Simulation summary

With HSE, we obtain for a vacancy of O next to a vacancy of Zn in InGaZnO4 [P2/m] (Ga and Zn ordered in rows, charge +1, spin 1/2, on the O site with 2 Ga and 2 Zn at a mean 1.99 Å, about C1 symmetry, nucleus: In with 6 O at 2.13 to 2.23 Å, 2.22 Å from the atom with the most spin) (remark: the isotropic part lacks core polarization) a principal ¹¹⁵In hyperfine value (smallest in size) of -161 MHz, a principal ¹¹⁵In hyperfine value (middle in size) of -164 MHz and a principal ¹¹⁵In hyperfine value (largest in size) of -166 MHz.
With HSE, we obtain for a vacant oxygen site in bixbyite indium oxide (charge +1, spin 1/2, about C1 symmetry, nucleus: In with 6 O at 2.17 to 2.28 Å, 3.36 Å from the atom with the most spin) (remark: probably depends on the cell's size; the isotropic part lacks core polarization) a principal ¹¹⁵In hyperfine value (smallest in size) of 167 MHz, a principal ¹¹⁵In hyperfine value (middle in size) of 167 MHz and a principal ¹¹⁵In hyperfine value (largest in size) of 169 MHz.